## methylated silica glass (SiCOH) with equal numbers of methyl groups and Si atoms (simulation cell Si$_{22}$C$_{22}$O$_{33}$H$_{66}$), reaction Si-CH3 + CH3OH → Si-OCH3 + CH4 of one molecule with one Si-CH3 bond, activated complex formed at one 1.84 Å bond taken as typical, where the attacked silicon bonds to 3 O and 1 C and the departing carbon to 3 H and 1 Si, making angles of 110°, 111° and 113° with the bond
r2SCAN+rVV10 results
remark: the glass is a bond-switching model
wavenumber of the imaginary mode with the remaining glass immobilised: 1011 cm-1
Si(attacked)–C(leaving) distance: 2.24 Å
distance between the attacked Si and the O of the molecule: 1.84 Å
distance of the transferred hydrogen atom from the molecule's oxygen atom: 1.15 Å
distance d(C–H) between the leaving and transferred atoms: 1.43 Å

## amorphous SiBCN with 8 at.% H (Si$_{28}$B$_{24}$N$_{54}$C$_{8}$H$_{10}$ model), reaction B-N + HBr → B-Br + H-N of one molecule with one B-N bond, at one 1.47 Å bond picked for a low product, with the attacked B bonded to 3 N, and the leaving N to 3 B at angles of 96° and 118° to the bond, at the transition state
r2SCAN+rVV10 results
remark: the glass is a bond-switching model; the attacked bond doesn't fully break
wavenumber of the imaginary mode with the remaining glass immobilised: 1273 cm-1
B(attacked)–N(leaving) distance: 1.54 Å
distance between the attacked B and the Br of the molecule: 2.44 Å
distance of the transferred hydrogen atom from the molecule's bromine atom: 1.73 Å
distance d(N–H) between the leaving and transferred atoms: 1.48 Å